Q: What does RPBE//r2SCAN+rVV10 give for the reaction Sr(CO)* + 2 F* → Sr vacancy + SrF2(CO)(g) at a top Sr atom (originally bonded to 7 F) on (111)-oriented SrF2 surface (surface area of 1.29 nm² per cell) (remark: not checked against measurements)?
A: The desorption energy of the etch product is 4.87 eV.

Task: estimate the r²SCAN result for V migration by the vacancy mechanism in Nb2N (P-31m) (on Nb's site, paired with a vacancy of Nb) (remark: not checked against measurements).
Answer: solute-vacancy binding energy (positive if they attract) 0.14 eV